Compound; Symmetry; Case; Functional; Lattice constant a [Å]; Lattice constant b [Å]; Lattice constant c [Å]; Mean distance from the doped site to its 6 nearest neighbours [Å]; Change in volume per atom [%]
OsSb2; Pnnm; Nb substituting for Os, 1 in 8; DFT (r2SCAN); 6.016; 6.800; 3.243; 2.761; 2.029